With G0W0@ωB97X-D3(BJ)//ωB97X-D3(BJ), we obtain for gaseous BH2(OH) (name: hydroxyborane) (remark: not checked against measurements) an IE of occupied level 6, numbered from the top with degenerate levels merged of 32.7 eV.
With binary-encounter-Bethe (BEB) theory on G0W0 levels//ωB97X-D3(BJ), we obtain for gaseous GaMe2(NEt2) (name: (diethylamido)dimethylgallium) (remark: this method missed its lab check) a peak value of the total electron ionisation cross-section Q_ion of 24.3 Å².
With LC-ωPBE-D3(BJ)/SMD//B3LYP-D4, we obtain for the aqueous cleavage of the Si-C bond of SiH-CH2 at a corner of the cage Si4(CH2)6, whose other corners bear H (a cluster model of SiC) by water (3 further explicit waters, in pure water, associative path) (remark: this method missed its lab check; the change with temperature is unreliable) a log10 of the Eyring rate constant per bond (s⁻¹) in pure water at 80 °C of -21.8 and a log10 of the Eyring rate constant per bond (s⁻¹) in pure water at 160 °C of -16.8.
With LAK on r2SCAN geometries, we obtain for an In atom (bonded to 6 O; 2.68 Å from the defect) at interstitial H (charge +1; as a hydroxyl; nearest metals Zn at 2.3 Å, In at 2.6 Å, In at 2.7 Å, In at 2.7 Å and In at 2.8 Å) in a-In-Zn-O (cation ratio In:Zn = 2:1) (remark: such values missed their lab check, which had only other elements; a learned potential made the glass; the structure isn't a minimum in HSE06) a C_Q (e²qQ/h) of ¹¹⁵In of -154 MHz.
Calculations on the ligand transfer F* + AlCl(CH3)2 → CH3* + AlFCl(CH3), which hands CH3 to a top Zr atom (originally bonded to 5 F and 3 O; already with 2 CH3 in place of as many F) on fluorinated monoclinic ZrO2(-111), with 18.0 F per nm² (1.33 nm² cell) with r2SCAN+rVV10 (remark: this method missed its lab check on barriers; a higher saddle may lie on the way; a surface atom is also pulled from its site; the barrier may be largely the molecule's release from another site; the starting surface has a lower form; the surface is metastable, as it has a lower form) yield an energy barrier from the adsorbed state of 1.56 eV, a ΔETS (relative to the separated reactants) of 0.14 eV, an ETS − E_products(ads) of 1.14 eV and an overall energy barrier, desorption included (largest energy rise from any state to any later state) of 2.74 eV.
Calculations on the CHOH adsorbate on Ir(211) precovered with ethylcyclopentadienyl at an areal density of 1.6 nm⁻² (1.82 nm² cell) with RPBE//rev-vdW-DF2 (remark: the same calculation in rev-vdW-DF2 missed its lab check on clean surfaces; the clean surface's cell may differ in width) yield a change in adsorption energy relative to the clean surface (positive = weaker binding) of 0.04 eV.
With r2SCAN molecular dynamics, we obtain for one impact of a neutral 25 eV Ne atom on monolayer of MoS2 (incident along the normal, on a line that passes 1.44 Å from S at the top and 1.89 Å from S at the top, slab at 0 K, depths below the host's highest atom, negative above it) (remark: one trajectory, not a mean) a potential energy change at 212.9 fs of 10.46 eV and a potential energy change at 424.9 fs of 8.67 eV.
Calculations on In on Sn's site next to In on Sn's site in rutile SnO2 [P42/mnm] (charge +1, spin 3/2, about C1 symmetry, nucleus: In with 6 O at 2.07 to 2.30 Å, part of the defect, 2.29 Å from the atom with the most spin) with r2SCAN on HSE06 geometries (remark: a lower, rearranged state exists; a state with opposed spins is lower; the ground state is unsure) yield a NQCC of ¹¹⁵In of 198 MHz and a spin density integrated over the atom's Voronoi cell of -0.010 electrons.